Calculated properties

Si(100)-(2×1), with one H on each dimer atom, band of the bend of CH bonded to two C and Hf (mixed with the rock of CH3 bonded to N; the 2nd highest in wavenumber of 6 such; one mode per cell) at the reacting site after the step Si-H* + HfCp(NMe2)3 → Si-Hf(C5H5)(NMe2)2* + HNMe2, 1.2 nm² cell by r2SCAN+rVV10 (remark: not checked against measurements; this method's intensities are noisy on Si and Ge, and weak ones by twofold or more; the product may have lower forms) -> infrared intensity (per cell, field normal to the surface) 0.0 km/mol